Calculated properties

Compound & Space group & System & Theory & Remark & E$_{form}$ [eV per atom] & observed \\
\hline
WTiCo8Al2 & P3m1 & - & DFT-LDA & doubtful: it includes the strain energy of another functional's geometry & -0.27 & - \\
Ge2Se3 & R-3 & - & MACE-MPA-0 (machine-learned potential) & doubtful: it includes the strain energy of another functional's geometry & -0.12 & - \\
Sr2LuSbO6 & C2/m & - & r²SCAN & - & -3.00 & - \\
rhombohedral Al$_{3}$Ga$_{4}$N$_{7}$ & R3m & - & r²SCAN & - & -0.71 & - \\
hexagonal CrMnP$_{2}$ & P6$_{3}$/mmc & - & AM05 & - & -0.59 & - \\
tetragonal BiSbSc$_{2}$Ti$_{2}$ & I4mm & - & PET-MAD-S 1.6 (machine-learned potential) & - & -0.64 & - \\
rhombohedral C$_{3}$Cr$_{5}$Ga$_{2}$ & R-3m & - & PET-OMat-S (machine-learned potential) & - & -0.14 & - \\
orthorhombic AgBaGa$_{2}$In & Imm2 & - & r²SCAN & - & -0.42 & - \\
tetragonal CuLa$_{2}$Ni$_{4}$Si$_{3}$ & P-4m2 & - & DFT-LDA & doubtful: it includes the strain energy of another functional's geometry & -0.66 & - \\
orthorhombic AlGa$_{3}$In$_{2}$Zn$_{2}$ & Immm & - & DFT-LDA & - & 0.12 & - \\
RbAg3I6 & Cmmm & - & GGA-PBEsol & - & -0.56 & - \\
TaNbRu2Co4 & Pmm2 & - & r²SCAN & - & -0.07 & - \\
rhombohedral AgCl$_{6}$LiPb$_{2}$ & R3 & - & r²SCAN & doubtful: it includes the strain energy of another functional's geometry & -1.34 & - \\
Ruddlesden-Popper Ba$_{2}$O$_{4}$Zr & I4/mmm & - & SevenNet-l3i5 (machine-learned potential) & - & -3.05 & - \\
tetragonal AlCoIrMn & P4$_{2}$22 & - & GGA-PBEsol & - & -0.41 & - \\
cubic Cs$_{2}$F$_{6}$Pb & Fm-3m & - & TM & doubtful: it includes the strain energy of another functional's geometry & -2.50 & - \\
Ti2HfZrRh12 & I4/mmm & - & PET-OMat-S (machine-learned potential) & - & -0.67 & - \\
RuPt4NiGe4 & Amm2 & - & PET-OMat-S (machine-learned potential) & - & -0.32 & - \\
trigonal Fe$_{4}$MoTa & P-3m1 & - & r²SCAN & doubtful: it includes the strain energy of another functional's geometry & 0.12 & - \\
rhombohedral AlCd$_{2}$In$_{3}$S$_{8}$ & R-3m & - & BEEF-vdW & doubtful: it includes the strain energy of another functional's geometry & -0.72 & - \\
monoclinic CdCuO$_{4}$Zn$_{2}$ & P2/m & - & r²SCAN & - & -1.16 & - \\
tetragonal Mg$_{4}$Pd$_{3}$Pt$_{3}$Ta$_{2}$ & P4/mmm & - & rev-vdW-DF2 & - & -0.68 & - \\
monoclinic Al$_{2}$S$_{3}$Te$_{2}$ & C2/m & - & rev-vdW-DF2 & - & -0.61 & - \\
rhombohedral In$_{3}$O$_{8}$ScSr$_{2}$ & R-3m & - & HSE & - & -2.34 & - \\
Ta4Pd4AgAu3 & C2 & - & GGA-PBEsol & - & -0.30 & - \\
tetragonal Ba$_{2}$Sr$_{2}$Zn & I4/mmm & - & DFT-LDA & doubtful: it includes the strain energy of another functional's geometry & -0.03 & - \\
monoclinic HgPb$_{2}$SeSn$_{3}$Te$_{5}$ & Cm & - & PET-MAD-S 1.6 (machine-learned potential) & - & -0.35 & - \\
Mn$_{4}$C & Pm$\bar{3}$m & - & r²SCAN & - & 0.06 & - \\
MgRuNi2C & P4/mmm & - & r²SCAN & - & -0.13 & - \\
tetragonal NiPdSi & P4/nmm & - & rMS-RPBEl & - & -0.68 & - \\
V3CrAl2C2 & P3m1 & - & SCAN+rVV10 & doubtful: it includes the strain energy of another functional's geometry & -0.46 & - \\
orthorhombic BrI & Cmcm & optimized starting from the Cmc2_1 phase & rev-vdW-DF2 & - & -0.39 & BrI (Cmc21): formation enthalpy = -10.5 kJ/mol (298 K) \\